Simulation summary

Task: estimate the DFT-HSE06 result for Sn substituting for In in SrInB₂O₆ [No. 148] (1 out of 4).
Answer: electronic DOS in a window of about ±0.4 eV centered on the Fermi energy 0.352 states/eV per atom

Q: What does MS0 give for a neutral Al interstitial in CaAl2Si2 [P63/mmc] (30-atom cell)?
A: The electronic DOS in a window of about ±0.4 eV centered on the Fermi energy is 0.177 states/eV per atom.